Calculated properties

compound & case & functional & bond length from Co to the ligand's phosphoryl O [Å] & d_min(Co–OH2) [angstrom] & d_max(Co–OH2) [angstrom] \\
\hline
[Co(H2PO4)(H2O)5]⁺ in aqueous solution & octahedral, quartet, ligand bound by 1 phosphoryl O, protonated at phosphoryl O ×2; ligand, in any protonation state: phosphate & B3LYP-D4/C-PCM with no outer waters & 2.074 & 2.119 & 2.150 \\
aqueous [Co(H2PO4)(H2O)5]²⁺ ion & octahedral, singlet, ligand bound by 1 phosphoryl O, protonated at phosphoryl O ×2; ligand, in any protonation state: phosphate & B3LYP-D4/C-PCM with no outer waters & 1.882 & 1.915 & 1.935 \\